First-principles data

When the reaction HI(g) → I(surface) + 1/2 H2(g) on initially clean Si(100)-p(2×2) with buckled dimers after adsorption of 13.5 I atoms per nm² (1.18 nm² surface cell) is calculated with r2SCAN+rVV10 (remark: this method missed its lab check on metals; a rebuilt layer, which a real surface needn't reach), the mean reaction energy (from zero up to this coverage) is -1.01 eV. We ran HSE06//r2SCAN+rVV10 on the reaction N(surface) + 3/2 Br2(g) → 3 Br(surface) + 1/2 N2(g) on originally adsorbate-free β-Si₃N₄(10-10) with 3.0 × 10¹⁴ N atoms/cm² each replaced by 3 Br (1.32 nm² surface cell) (remark: not checked against measurements; a rebuilt layer, which a real surface needn't reach; this coverage is unstable against its neighbours, or a lower structure was missed) and found that its mean reaction energy (from zero up to this coverage) is -4.20 eV. When the reaction O(g) → O(surface) on Ge(111) surface with each top-layer Ge bonded to one H, after 7.2 O/nm² are adsorbed (1.25 nm² surface cell) is calculated with r2SCAN+rVV10 (remark: this method missed its lab check on metals), the mean reaction energy (from zero up to this coverage) is -5.42 eV. When the reaction F(g) → F(surface) on Rh(100) + 13.9 F/nm² (adsorbed on the bare surface) (1.15 nm² surface cell) is calculated with rev-vdW-DF2//r2SCAN+rVV10 (remark: r2SCAN+rVV10 missed its lab check), the mean reaction energy (from zero up to this coverage) is -3.66 eV.